Calculated properties

crystal & symmetry & method & result \\
\hline
monoclinic Y-Ag-Al compound Y$_{2}$Ag$_{7}$Al$_{3}$ & P2/m, #10 & r2SCAN & imaginary part of the interband dielectric function at 0.5 eV 108; imaginary part of the interband dielectric function at 0.75 eV 54; imaginary part of the interband dielectric function at 1 eV 26; imaginary part of the interband dielectric function at 1.25 eV 17; imaginary part of the interband dielectric function at 1.5 eV 14; imaginary part of the interband dielectric function at 2 eV 9.3 \\
tetragonal CaPd$_{7}$Ge$_{2}$ (calcium palladium germanide) & I4/mmm, #139 & r2SCAN & imaginary part of the interband dielectric function at 0.5 eV 79; imaginary part of the interband dielectric function at 0.75 eV 51; imaginary part of the interband dielectric function at 1 eV 31; imaginary part of the interband dielectric function at 1.25 eV 20; imaginary part of the interband dielectric function at 1.5 eV 25; imaginary part of the interband dielectric function at 2 eV 22 \\
tetragonal Ni-Ga compound NiGa$_{5}$ & I4/mcm, #140 & r2SCAN & imaginary part of the interband dielectric function at 3 eV 22; imaginary part of the interband dielectric function at 5 eV 5.6 \\
Pd5CdSe & P4/mmm & r2SCAN & imaginary part of the interband dielectric function at 0.5 eV 30; imaginary part of the interband dielectric function at 0.75 eV 45; imaginary part of the interband dielectric function at 1 eV 67; imaginary part of the interband dielectric function at 1.25 eV 51; imaginary part of the interband dielectric function at 1.5 eV 40; imaginary part of the interband dielectric function at 2 eV 19 \\
Ru3Al2Ge & Cmmm & r2SCAN & imaginary part of the interband dielectric function at 3 eV 14; imaginary part of the interband dielectric function at 5 eV 6.5 \\
Co2ZnSn & Fm-3m & r2SCAN & imaginary part of the interband dielectric function at 3 eV 8.9; imaginary part of the interband dielectric function at 5 eV 9.0 \\
rhombohedral Sc-Rh-Pt-Au compound Sc$_{4}$Rh$_{2}$PtAu & R$\bar{3}$m, #166 & r2SCAN & imaginary part of the interband dielectric function at 3 eV 6.2; imaginary part of the interband dielectric function at 5 eV 11 \\
cubic Sc-Cu-Au-Zn compound ScCuAuZn & F$\bar{4}$3m, #216 & r2SCAN & imaginary part of the interband dielectric function at 0.5 eV 56; imaginary part of the interband dielectric function at 0.75 eV 46; imaginary part of the interband dielectric function at 1 eV 42; imaginary part of the interband dielectric function at 1.25 eV 24; imaginary part of the interband dielectric function at 1.5 eV 14; imaginary part of the interband dielectric function at 2 eV 5.9 \\
Ni12AlSb3 & P4/mmm & r2SCAN & imaginary part of the interband dielectric function at 3 eV 9.1; imaginary part of the interband dielectric function at 5 eV 8.3 \\
cubic La-Pt-Cu compound LaPtCu$_{4}$ & F$\bar{4}$3m, #216 & r2SCAN & imaginary part of the interband dielectric function at 0.5 eV 80; imaginary part of the interband dielectric function at 0.75 eV 43; imaginary part of the interband dielectric function at 1 eV 48; imaginary part of the interband dielectric function at 1.25 eV 32; imaginary part of the interband dielectric function at 1.5 eV 11; imaginary part of the interband dielectric function at 2 eV 13 \\
Sc8GeAs3Te4 & R-3m & r2SCAN & imaginary part of the interband dielectric function at 3 eV 9.8; imaginary part of the interband dielectric function at 5 eV 8.8 \\
cubic AgRh$_{2}$Te$_{4}$ (silver rhodium telluride) & Fd$\bar{3}$m, #227 & r2SCAN+rVV10 & imaginary part of the interband dielectric function at 3 eV 11; imaginary part of the interband dielectric function at 5 eV 5.6 \\
orthorhombic Ta-Ni-Au compound TaNiAu & Imm2, #44 & r2SCAN & imaginary part of the interband dielectric function at 0.5 eV 12; imaginary part of the interband dielectric function at 0.75 eV 18; imaginary part of the interband dielectric function at 1 eV 22; imaginary part of the interband dielectric function at 1.25 eV 27; imaginary part of the interband dielectric function at 1.5 eV 18; imaginary part of the interband dielectric function at 2 eV 20 \\
tetragonal La-Rh-Pd compound La$_{4}$Rh$_{2}$Pd & I$\bar{4}$2d, #122 & r2SCAN & imaginary part of the interband dielectric function at 0.5 eV 76; imaginary part of the interband dielectric function at 0.75 eV 55; imaginary part of the interband dielectric function at 1 eV 42; imaginary part of the interband dielectric function at 1.25 eV 30; imaginary part of the interband dielectric function at 1.5 eV 24; imaginary part of the interband dielectric function at 2 eV 19 \\
tetragonal Ir-Fe-Ga compound Ir$_{2}$FeGa & I4/mmm, #139 & r2SCAN & imaginary part of the interband dielectric function at 0.5 eV 13; imaginary part of the interband dielectric function at 0.75 eV 12; imaginary part of the interband dielectric function at 1 eV 13; imaginary part of the interband dielectric function at 1.25 eV 15; imaginary part of the interband dielectric function at 1.5 eV 16; imaginary part of the interband dielectric function at 2 eV 26 \\
tetragonal Sr-Ag-In-Ga compound Sr$_{2}$AgIn$_{4}$Ga$_{3}$ & P$\bar{4}$m2, #115 & r2SCAN & imaginary part of the interband dielectric function at 0.5 eV 45; imaginary part of the interband dielectric function at 0.75 eV 29; imaginary part of the interband dielectric function at 1 eV 28; imaginary part of the interband dielectric function at 1.25 eV 24; imaginary part of the interband dielectric function at 1.5 eV 23; imaginary part of the interband dielectric function at 2 eV 28 \\
Zr5SnSb2 & I4/mcm & r2SCAN & imaginary part of the interband dielectric function at 3 eV 12; imaginary part of the interband dielectric function at 5 eV 10 \\
CaNi2Al9 & I41/amd & r2SCAN & imaginary part of the interband dielectric function at 0.5 eV 122; imaginary part of the interband dielectric function at 0.75 eV 104; imaginary part of the interband dielectric function at 1 eV 66; imaginary part of the interband dielectric function at 1.25 eV 52; imaginary part of the interband dielectric function at 1.5 eV 43; imaginary part of the interband dielectric function at 2 eV 28 \\
Tb4FeGa12 & Im-3m & r2SCAN & imaginary part of the interband dielectric function at 3 eV 17; imaginary part of the interband dielectric function at 5 eV 7.5 \\
Fe2Pt3Au & P4/mmm & r2SCAN & imaginary part of the interband dielectric function at 3 eV 14; imaginary part of the interband dielectric function at 5 eV 6.1 \\
orthorhombic Mo-Ni-Cu compound MoNi$_{4}$Cu$_{2}$ & Cmmm, #65 & r2SCAN & imaginary part of the interband dielectric function at 0.5 eV 80; imaginary part of the interband dielectric function at 0.75 eV 80; imaginary part of the interband dielectric function at 1 eV 55; imaginary part of the interband dielectric function at 1.25 eV 44; imaginary part of the interband dielectric function at 1.5 eV 36; imaginary part of the interband dielectric function at 2 eV 33 \\
orthorhombic La$_{4}$NTeSe$_{2}$ & Cmcm, #63 & r2SCAN+rVV10 & imaginary part of the interband dielectric function at 3 eV 3.9; imaginary part of the interband dielectric function at 5 eV 7.1 \\
cubic Ta-W-Cr-Mn compound TaWCrMn & F$\bar{4}$3m, #216 & r2SCAN & imaginary part of the interband dielectric function at 0.5 eV 68; imaginary part of the interband dielectric function at 0.75 eV 29; imaginary part of the interband dielectric function at 1 eV 29; imaginary part of the interband dielectric function at 1.25 eV 43; imaginary part of the interband dielectric function at 1.5 eV 47; imaginary part of the interband dielectric function at 2 eV 44 \\
tetragonal In$_{2}$BiSb (indium bismuth antimonide) & P$\bar{4}$m2, #115 & r2SCAN+rVV10 & imaginary part of the interband dielectric function at 0.5 eV 4.5; imaginary part of the interband dielectric function at 0.75 eV 5.0; imaginary part of the interband dielectric function at 1 eV 6.7; imaginary part of the interband dielectric function at 1.25 eV 15; imaginary part of the interband dielectric function at 1.5 eV 20; imaginary part of the interband dielectric function at 2 eV 13 \\